First-principles data

According to r2SCAN+rVV10//rev-vdW-DF2, TiCpCl3 adsorbed on Al-terminated Al3Ti(110) precovered with 8.6 Cl per nm² (1.4 nm² cell) (remark: the same calculation in rev-vdW-DF2 missed its lab check on clean surfaces; the surface itself rearranges; an adsorbed state may be short-lived; may include the slab's own magnetism; may include a further rebuilding of the surface; the layer is metastable; it binds differently on the clean surface) has an adsorption energy relative to that on the clean surface (positive = destabilized) of 0.57 eV. According to RPBE at r2SCAN's lattice, N_i-Hf_Al in wurtzite aluminium nitride (P6_3mc) (charge +1, C1 but nearly Cs symmetry, local vibrational mode: the only one, mainly a stretch of N-N) (remark: the structure changed as it relaxed) has an ω_harm of 1248 cm-1. At the HSE06 on r2SCAN geometries level, a Ga atom (bonded to 4 O; 3.29 Å from the defect) at interstitial H (charge +1; as a hydroxyl; nearest metals Ga at 2.4 Å, Ga at 2.5 Å, Ga at 2.6 Å, Ga at 2.8 Å and Ga at 3.1 Å) in amorphous In-Ga mixed oxide with a molar In-to-Ga ratio of 1:5 (remark: such values missed their lab check; a learned potential made the glass; includes a lasting rearrangement of the glass) shows a ⁷¹Ga NMR quadrupolar coupling parameter C_Q of -29.7 MHz. According to binary-encounter-Bethe (BEB) theory on G0W0 levels//ωB97X-D3(BJ), gaseous SnFBr3 (name: tribromofluorotin) (remark: not checked against measurements) has a k_iz (Maxwellian, T_e = 2 eV) of 3.3e-16 m³/s, a k_iz (Maxwellian, T_e = 3 eV) of 3.2e-15 m³/s, a k_iz (Maxwellian, T_e = 5 eV) of 2.3e-14 m³/s and a k_iz (Maxwellian, T_e = 10 eV) of 1.2e-13 m³/s. According to HSE06 on r2SCAN geometries, an O atom (bonded to 2 In and 2 Zn at 1.89 to 2.18 Å) in amorphous In-Zn mixed oxide with a molar In-to-Zn ratio of 2:1 (defect-free, quenched sample 5) (remark: such values missed their lab check; a learned potential made the glass; the sign means little, as η is near 1) has a ¹⁷O QCC (C_Q) of 1.88 MHz. According to GGA-PBEsol, C diffusion along the Σ13 (510)[001] symmetric tilt grain boundary in fcc Cu (remark: the same calculation in r2SCAN missed its lab check) has an excess energy of C on a substitutional site over the most favorable C configuration there of 0.65 eV and an interstitial C energy relative to the most stable C site there of 0.00 eV. According to PBEsol on r2SCAN geometries, Y_Sc in cubic Al3Sc (scandium trialuminide) (Pm-3m) (remark: not checked against measurements) has a dissolution energy of Y with elemental bulk Y and Sc as reference states of 0.23 eV. According to r2SCAN ΔSCF on HSE06 geometries, an O atom (bonded to 3 Zr at 1.96 to 2.27 Å; 1.7 Å from the defect's centre; 0.5 Å into the amorphous ZrO2 from the interface) at an O vacancy (charge +2; 0.9 Å into the amorphous Al2O3 from the interface) in a stack of amorphous ZrO2 film on amorphous Al2O3 (remark: atoms' shifts narrowly missed their lab check; one small model of the interface; includes a wider rearrangement of the stack; atoms move off their sites) has an E_B(O 1s, with defect) − E_B(O 1s, same atom without defect) of 0.89 eV. At the HSE level, V_O + 2 F near the m-HfO2(001)/a-SiO2 interface (0.6 Å into the amorphous SiO2 from interface 1) (remark: one site in one model) shows a total spin moment in charge state +1 of 1 μB and a largest Hirshfeld atomic magnetic moment, on O, in charge state +1 of 0.53 μB. According to B3LYP-D4/C-PCM, the first intermediate in the aqueous cleavage of the Si-As bond of SiF3-AsH2 (a cluster model of arsenic-doped silicon) by HF2⁻ (3 further explicit waters, etchant at 1 mol/L, associative path; at this point: adduct) has a r(Si–As_leaving) of 2.375 Å. According to DD-PBE0 on HSE06 geometries, Co on Ti's site in rutile TiO2 (P42/mnm) (charge +1, spin 1, about C1 symmetry, nucleus: Co with 6 O at 1.81 to 1.92 Å, part of the defect, 1.81 Å from the atom with the most spin) (remark: this charge is never the stable one) has a Voronoi spin population of the atom of 0.554 electrons. At the HSE level, Si_C in 3C-carborundum (F-43m) (3C polytype, charge +1, spin 1/2, about Cs symmetry, nucleus: Si with 3 C at 1.85 Å and 1 Si at 2.24 Å, 2.24 Å from the atom with the most spin) shows a Voronoi spin population of the atom of 0.144 electrons, a N_s↑ − N_s↓ in the atom's PAW sphere of 0.002 electrons, a net p-electron spin within the atom's projector augmented-wave sphere of 0.066 electrons and a N_d↑ − N_d↓ in the atom's PAW sphere of 0.018 electrons. According to r2SCAN on HSE06 geometries, Al_Ge in α-quartz germanium oxide (P3_121) (charge +1, spin 1, about C2 symmetry, nucleus: Al with 4 O at 1.68 to 1.84 Å, part of the defect, 1.84 Å from the atom with the most spin) has a ²⁷Al quadrupolar coupling constant of -16.7 MHz and a Voronoi spin population of the atom of -0.022 electrons. According to r²SCAN, a Ga atom (bonded to 4 O; 3.70 Å from the defect) at an O vacancy holding one H (charge -1; as H on metal; the missing O was bonded to 1 Ga and 3 Zn; nearest metals Zn at 1.6 Å, Zn at 1.8 Å, Ga at 1.9 Å, Zn at 2.0 Å and In at 3.4 Å) in amorphous InGaZnO4 (remark: not checked against measurements; a learned potential made the glass; metals trap two of the electrons, and in HSE06 such forms are almost never as stable as charge +1; without the cell's charged background, about 0.2 eV higher per unit of positive charge; with the core hole its sign may differ) has a Ga 1s binding energy shift in the initial-state approximation, relative to the Ga mean in the pristine film of -0.28 eV and an initial-state Ga 1s core-level shift (CLS) from the same atom's binding energy in the pristine structure of -0.18 eV. At the rev-vdW-DF2 level, the reaction Zr(MeCp)2* → Zr(cyclo[C(CH3)CHCCHCH])(MeCp)* + H* on Al-terminated D023-ZrAl3(110) (remark: this method puts whole depositions too far uphill; an adsorbate's ring lies on the surface, and has nearly left its metal) shows a ΔE of reaction with adsorbates at infinite separation of -0.34 eV. At the r²SCAN level, an extra Sn atom in amorphous LaAlO3 (charge +3, mean over cells' lowest sites) (remark: this method missed its lab check; a learned potential made the glass) shows a distance between Sn and the closest atom of 2.07 Å. According to r²SCAN, Au_i in monoclinic B4C (tetraboron carbide) (Cm) (remark: this charge state isn't settled) has a d_min(Au–B), q = +2 of 1.98 Å, a d_min(Au–B), q = -2 of 1.91 Å and a d_min(Au–B), q = -3 of 1.91 Å. According to HSE, Lu on Hf's site next to a vacancy of O in monoclinic HfO2 (P21/c) (on the O site with 3 Hf neighbours at a mean 2.08 Å, net spin 0 μB at charge -1 and 1 μB at charge -2) (remark: the pair isn't bound at some charges; the host also self-traps holes; such energies were too low in their lab check) has an E_em for hole capture at q = -2 (vertical, if radiative) of 4.79 eV. At the harmonic transition-state theory on optB88-vdW//rev-vdW-DF2 level, Mo((CH3)3CN)2(N(CH3)2)2* → Mo(CH3C(CH2)(CH3)N)((CH3)3CN)(N(CH3)2)2* + H* on Mo(321) with 5.4 CH3/nm² preadsorbed (1.67 nm² cell) (remark: the same calculation in rev-vdW-DF2 missed its lab check on clean surfaces' barriers; the layer rearranges into a higher form than its reference, and a lower one may exist; an adsorbed state may be short-lived; the search may have missed a lower arrangement of the layer; may be too fast, as any rise to the separated fragments isn't counted) shows a log₁₀ of the forward rate constant k_f (s⁻¹) at 200 °C of 7.7, a log₁₀ of the forward rate constant k_f (s⁻¹) at 300 °C of 8.6 and a log₁₀ of the forward rate constant k_f (s⁻¹) at 400 °C of 9.3. At the HSE06-D3(BJ)//r2SCAN+rVV10 level, the reaction O-H* + O-AlMe2* → (O)2AlMe* + CH4 (later ligand exchange; following O-H* + AlMe3 → O-AlMe2* + CH4; the grafted Al is bonded to one O and one OH of the surface) on hydroxylated hexagonal La2O3(0001) (10.0 OH nm⁻²) (1.20 nm² cell) (remark: r2SCAN+rVV10 missed its lab check on barriers; may be largely strain; other bonds change too) shows an activation energy E_a of 1.18 eV and a backward barrier from the adsorbed products of 1.25 eV. At the TASK on r2SCAN geometries level, α-Ga2O3 (R-3c) with Ti/(Ti+Ga) = 6.25% (2.6×10²¹ cm⁻³) (periodic array of neutral dopants, at the undoped r2SCAN lattice, site symmetry 1, no spin-orbit coupling) (remark: not checked against measurements; another form is close in energy, and other methods may prefer it) shows a first moment of the lowest majority-spin Ti d conduction-band level above the VBM of 5.19 eV, an onset of the lowest majority-spin Ti d-derived states in the conduction band above the VBM of 5.09 eV, a top of the lowest spin-majority Ti d-derived band in the CB, measured from the VBM of 5.33 eV, an electron occupancy of the lowest spin-up (majority) Ti d level in the conduction band of 0.0 % and a PDOS weight on Ti of the lowest majority-spin Ti-d conduction-band level of 86 %. According to HSE06 on r2SCAN geometries, a Zn atom (bonded to 4 O; 3.26 Å from the defect) at interstitial H (charge -1; as H on metal; nearest metals Zn at 1.7 Å, Zn at 1.7 Å, Zn at 3.1 Å, Zn at 3.1 Å and Zn at 3.3 Å) in a-InGaZnO (In:Ga:Zn = 1:3:6) (remark: such values missed their lab check; a learned potential made the glass; usually not the lowest form at this charge) has a C_Q(⁶⁷Zn) of 17.3 MHz. According to rev-vdW-DF2, the reaction HfH(NH2)CpCl* → Hf(NH2)CpCl* + H* on Hf/N-terminated HfN(100) has a Hf–H distance in the transition state, breaking bond of 3.44 Å, a ν‡ (magnitude of the imaginary frequency, fixed slab) of 197 cm-1, a Q_ads^TS (Bader, net) of -0.89 e and a ZPE(TS) − ZPE(reactant state) of -0.09 eV. At the rev-vdW-DF2 level, scission of SiH3N(CH3)2* into N(CH3)2* and SiH3* on Si-terminated MoSi2 (112) in its tetragonal form, precovered with 19.4 Mo atoms per nm² (1.24 nm² cell) (remark: this method missed its lab check on clean surfaces' barriers; the surface itself rearranges; the layer rearranges into a lower form than its reference; an adsorbed state may be short-lived; it may split as it lands; the barrier may be too high, as the path starts above the reactants' lowest state; the layer rearranges into a higher form than its reference, and a lower one may exist) shows a reaction barrier measured from the adsorbed reactant of 1.30 eV. At the ωB97X-D3(BJ) level, the gas-phase abstraction reaction of RuF5 with CH3 to give RuF4 and CH3F shows a q_Hirshfeld(Ru) in product 1 of 0.99 e, a length of the new carbon–fluorine bond in the second reaction product of 1.39 Å, a Mayer bond order (MBO) of the newly formed C–F bond in the second product of 0.86 and a q_Hirshfeld(C) in product 2 of -0.01 e. At the r2SCAN+rVV10//rev-vdW-DF2 level, CH3 adsorbed on the (0001) surface of Ru precovered with 3.1 Me-amd per nm² (1.59 nm² cell, Me-amd: N,N'-dimethylacetamidinate) (remark: the same calculation in rev-vdW-DF2 missed its lab check on clean surfaces) shows an adsorption energy E_ads (negative = bound) of -1.86 eV. According to ωB97M-V/SMD//B3LYP-D4, the wet-etch step in which aqueous F⁻ breaks the Si-Br bond of Si(SiH3)3-Br (a model cluster for silicon previously etched with a halogen) (2 further explicit waters, etchant at 1 mol/L, associative path) (remark: this method missed its lab check; the change with temperature is unreliable; rough, as its top isn't a saddle) has an overall free-energy barrier ΔG‡ (80 °C, largest climb from the reactants or any earlier minimum) of 34.7 kJ mol⁻¹ and a log₁₀(k_TST/s⁻¹) per bond (80 °C, [etchant] = 1 M) of 7.7. At the r²SCAN level, Si on Ga's site next to Te on P's site in zinc-blende GaP (F-43m) (charge 0, C3v symmetry, local vibrational mode: the highest of 3, 2-fold degenerate) shows a kinetic energy distribution (KED) fraction for the Si atom in the defect of 0.48, a kinetic energy fraction of the mode localised on the largest contributor of the 3 P neighbours at 2.29 Å from the defect Si of 0.16, a fraction of the mode's kinetic energy on a P atom 2.29 Å from the defect's Si atom (2nd largest fraction among 3 such atoms) of 0.16 and a mode KE fraction on one P at 2.29 Å from defect Si (3rd highest of 3 values) of 0.16. At the r2SCAN-D4/SMD//B3LYP-D4 level, the Ge-Ge bond of Ge(OH)3-GeH3, a cluster model of Ge, cleaved in water by acid hydrolysis with H3O⁺ (3 further explicit waters, etchant at 1 mol/L, an alternative to the lowest path found, direct path with no adduct) (remark: this method missed its lab check; probably too high, as the hydronium must stay beside the bond; ωB97M-V's barriers for Ge and SiGe are far above those from measured etch rates) shows an overall free-energy barrier ΔG‡ (25 °C, largest climb from the reactants or any earlier minimum) of 194.5 kJ mol⁻¹. According to r²SCAN, PtAl2 (Fm-3m) (fluorite-type structure, in uniaxial strain normal to (111), lateral lattice held) has a strain energy at 18% tensile strain of 263.9 meV per atom, a strain energy at 21% tensile strain of 336.3 meV per atom and a strain energy at 24% tensile strain of 408.3 meV per atom. At the rev-vdW-DF2 level, one Nb atom filling a single Ru vacancy 4.2 Å beneath the Al/Ru-terminated (110) facet of RuAl shows a Δz of Nb from the topmost clean-surface atoms (positive outward) of -4.04 Å, an off-site relaxation distance of niobium of 0.18 Å, a r(Nb–nearest Ru) of 2.67 Å, a r(Nb–nearest Al) of 2.73 Å, a QTAIM charge of Nb of 0.62 e and a maximum relaxation distance of any host atom of 0.30 Å. According to ωB97M-V/SMD//B3LYP-D4, Si–N bond cleavage by aqueous OH⁻ in the silicon nitride cluster model SiF3-N(SiH3)2 (6 further explicit waters, etchant at 1 mol/L, associative path) (remark: this method missed its lab check; ωB97M-V's Si-N barriers are far below those from measured etch rates) has an overall free-energy barrier ΔG‡ (25 °C, largest climb from the reactants or any earlier minimum) of 80.7 kJ mol⁻¹ and a log₁₀(k_TST/s⁻¹) per bond (25 °C, [etchant] = 1 M) of -1.3.